Q: What does r2SCAN+rVV10 give for CuCdHfSnO6 [R3]?
A: The magnetic moment per atom is 0.10 μB per atom.